First-principles data

Calculations on nickel monoaluminide [C2/m, No. 12] with r2SCAN meta-GGA yield a resistivity times mean free path along worst axis of 17.3 ×10⁻¹⁶ Ω m². With r2SCAN meta-GGA, we obtain for ordered Hf0.5Ti0.5 [Cmcm, No. 63] a unscreened plasma energy of free electrons of 3.22 eV, a least unscreened plasma energy over polarisations of 3.06 eV, a lowest plasmon of 16.71 eV, a plasmonic quality −ε1/ε2 at 633 nm of 0.11, a sunlight absorbed by an opaque piece of 40 % and a daylight through a 10 nm film of 19 %. With r²SCAN+rVV10, we obtain for K3Ce2HoS6 [C2/m, No. 12] an electron density of states mass of 1.9 m_e, an effective density of conduction states at 300 K of 6.7e+19 per cm³, a distance to the next conduction band of its spin of 0.07 eV, a hole density of states mass of 32 m_e, an effective density of valence states at 300 K of 4.5e+21 per cm³ and a distance to the next valence band of its spin of 0.00 eV. With r²SCAN+rVV10, we obtain for Na5LiBr6 [C2/m] a mean electron mass of 0.34 electron masses.